Calculated properties

DFT (PBEsol) run on Ta2Se8I (space group I422), Te(I) defect, substituted fraction x = 1/4 (remark: doubtful) finished: energy of substitution = 1.31 eV
MACE-MPA-0 (machine-learned potential) run on Al2AsP (space group P-4m2), Cd substituting for Al, 1 in 16 finished: energy of substitution = 1.25 eV
DFT (PBE) run on InCuO2 (space group C2/m), Cd(Cu) defect, (11-20)-oriented, in-plane biaxial strain of +0.75%, 1 of 9 sites doped (remark: doubtful: it includes the strain energy of another functional's geometry) finished: energy of substitution = 0.13 eV
DFT (PBE) run on TiCs2PS (space group P2/m), Si(P) defect, substituted fraction x = 1/5 finished: energy of substitution = 1.24 eV
DFT (PBE) run on cubic SrSi2, As(Si) defect, substituted fraction x = 1/16 finished: energy of substitution = -0.15 eV
DFT (PBEsol) run on WMo3N4 (space group P-6m2), Cl substituting for N (next to 6 Mo), 1 in 16 (remark: doubtful: it includes the strain energy of another functional's geometry) finished: energy of substitution = 4.80 eV
DFT (PBEsol) run on MgAg2Al (space group Fm-3m), Pd substituting for Ag, 1 in 16 (remark: doubtful: it includes the strain energy of another functional's geometry) finished: energy of substitution = -1.45 eV
DFT (PBE) run on MoSi2C3 (space group P3m1), N(C) defect (site 1 of 6), substituted fraction x = 1/24 finished: energy of substitution = -1.53 eV
DFT (r2SCAN) run on ordered Ta0.5Nb0.5Ga3 (space group P4/mmm), Zn(Ga) defect (next to 8 Ga and 4 Ta), substituted fraction x = 1/24 finished: energy of substitution = -0.13 eV
PBE+D3(BJ) run on Ta2Hf3S6Se4 (space group P3m1), Bi(Se) defect (site 4 of 4), substituted fraction x = 1/12 finished: energy of substitution = 2.46 eV
DFT (PBEsol) run on NaHF2 (space group R-3m), Ca(Na) defect, substituted fraction x = 1/8 finished: energy of substitution = 0.34 eV
DFT (PBE) run on GaFe3O6 (space group R3), Cd(Ga) defect, substituted fraction x = 1/4 finished: energy of substitution = 2.62 eV
DFT (r2SCAN) run on cubic SrF2 (space group Fm-3m), In(Sr) defect, substituted fraction x = 1/8 finished: energy of substitution = 6.38 eV
PET-OMat-S (machine-learned potential) run on Al2GaInO6 (space group R3), Sn(Al) defect (site 2 of 2), substituted fraction x = 1/8 finished: energy of substitution = 4.69 eV
PET-OMat-S (machine-learned potential) run on ordered InP0.25As0.75 (space group R3m), S(As) defect (site 1 of 3), substituted fraction x = 1/12 finished: energy of substitution = -0.47 eV
DFT (r2SCAN) run on AlKSiO4 (space group P31c), Ga(Si) defect, substituted fraction x = 1/6 finished: energy of substitution = 6.43 eV